Simulation summary

- YAG (Al₅Y₃O₁₂), nickel in an interstitial position: r2SCAN with HSE06 band edges (remark: a lower state may be missing) zero-phonon line for electron capture in charge state +2 3.14 eV, Franck-Condon shift d_FC for capture of an electron by a center of charge +2 1.79 eV, average vibrational quantum for electron capture by a centre of charge +2 47 meV, classical barrier for electron capture by multiphonon emission at a center of charge +2 0.25 eV, spectral width of the emission at T = 300 K (e⁻ capture, initial q = +2) 0.81 eV